Simulation summary

Q: What does DFT (PBEsol) give for B1 K3 O3 (space group No. 176)?
A: The incompressibility is 20 GPa.

Task: estimate the rMS-RPBEl result for Ag1 As1 Mg1 (space group No. 129).
Answer: E_form -0.32 eV/atom

Task: estimate the HISS result for K1 Pb2 Rb1 S3 (space group No. 8).
Answer: directional harmonic mean hole mass ⟨1/mh*⟩⁻¹ 0.513 mₑ and maximum zone-centre phonon frequency ω_max of the modelled cell 276.6 cm⁻¹

Task: estimate the SevenNet-l3i5 (machine-learned potential) result for Cu1 K1 S1 (space group No. 63).
Answer: V/N 30.9 Å³/atom

Task: estimate the PET-OMat-S (machine-learned potential) result for TiWPtAl5 (space group Pmm2).
Answer: V/N 15.4 Å³/atom

Task: estimate the PBEsol+D3(BJ) result for Ag2 Ge1 Mg1 S4 (space group No. 82).
Answer: average electron effective mass 0.18 mₑ

Task: estimate the DFT (PBEsol) result for Al4 As1 P1 Sb2 (space group No. 25).
Answer: lowest zone-centre optic mode frequency (negative when imaginary) 54.32 cm⁻¹

Q: What does DFT (PBEsol) give for Ru2RhNiAl4 (space group Pmm2) (-1% uniaxial strain along [100])?
A: The electron-phonon coupling constant λ is 0.097 and the 300 K electron mean free path is 34.61 nm.

Task: estimate the DFT (PBEsol) result for Al5 In1 Sb6 (space group No. 21).
Answer: computed smallest direct gap 1.103 eV

Q: What does DFT (PBEsol) give for Mn1 Ti2 Tl1 (space group No. 123) (remark: doubtful: it relaxed to a cell whose proportions differ from the given one's by over 8%)?
A: The V/N is 16.0 Å³/atom.

Task: estimate the DFT (PBEsol) result for Cu1 Rh1 Ti4 (space group No. 123).
Answer: ρ(300 K) 22.9 μΩ-cm

Task: estimate the hybrid DFT (HSE06) result for As4 Ga4 In1 P1 (space group No. 160) (+1.5% biaxial strain in (0001), no Poisson relaxation).
Answer: computed smallest direct gap 0.764 eV, strain energy Es 5.579 meV per atom and average of the two in-plane principal stresses (tension taken as positive) 2.450 GPa

Task: estimate the rVV10 result for S1 Sb2 Se1 Te1 (space group No. 11) (remark: without LO-TO splitting).
Answer: highest Γ-point phonon frequency 239 cm⁻¹

Q: What does hybrid DFT (HSE06) give for Na1 P1 Pt1 S4 (space group No. 140)?
A: The θD^el is 208.1 K.

Q: What does optB88-vdW give for Ag1 Cu2 (space group No. 194)?
A: The E_form is 0.13 eV/atom.

Q: What does DFT (PBEsol) give for Al7 Lu2 Mg1 (space group No. 115) (remark: doubtful)?
A: The electronic DOS in a window of about ±0.2 eV centered on the Fermi energy is 0.370 states/eV per atom.